DFT results

Compound, Symmetry, System, Functional, Remark, Result
RuO4, "C2/c, No. 15", "-3% (100) biaxial strain, out-of-plane dimension fixed", r2SCAN+D3(BJ), doubtful, hole effective mass (harmonic mean over directions) 2.091 mₑ
SnSi3O8, "C2, No. 5", -, r²SCAN, doubtful, hole effective mass (harmonic mean over directions) 4.028 mₑ
MgCdSn2O4, "Pmm2, No. 25", -, r2SCAN+D3(BJ), -, hole effective mass (harmonic mean over directions) 0.769 mₑ; median optical excitation energy 3.111 eV
Zn2Cd2S2SeTe, "Aem2, No. 39", -, LAK, doubtful, hole effective mass (harmonic mean over directions) 0.492 mₑ
Li2Ti7Nb6O30, "P3, No. 143", [1-100] axis strained uniaxially by -1.5%, PBEsol, doubtful, hole effective mass (harmonic mean over directions) 3.584 mₑ
RbHgTlCl6, "P312, No. 149", -, TASK, doubtful, hole effective mass (harmonic mean over directions) 5.498 mₑ
C2H6Mg, "P21/c, No. 14", -, SCAN+rVV10, -, hole effective mass (harmonic mean over directions) 2.655 mₑ
ZnGeO3 ilmenite, -, applied [1-100]–[0001] shear of +3%, LDA, doubtful, hole effective mass (harmonic mean over directions) 2.381 mₑ
β-Zn2V2O7, C2/m, -3% biaxial strain in the (001) plane, PBEsol, doubtful: it relaxed to a cell whose proportions differ from the given one's by over 8%, hole effective mass (harmonic mean over directions) 2.423 mₑ; strain energy 10.31 meV per atom; mean in-plane stress σ∥ (positive = tensile) -4.525 GPa
Cs5KSb2, "P-6m2, No. 187", -, r²SCAN, doubtful, hole effective mass (harmonic mean over directions) 1.574 mₑ
BaHfTa2O8, P-3m1, -, SCAN, -, hole effective mass (harmonic mean over directions) 2.831 mₑ
Mo3S4Se2, "Cm, No. 8", 2 GPa, GFN1-xTB (tight binding), doubtful: it relaxed to a cell whose proportions differ from the given one's by over 8%, hole effective mass (harmonic mean over directions) 1.053 mₑ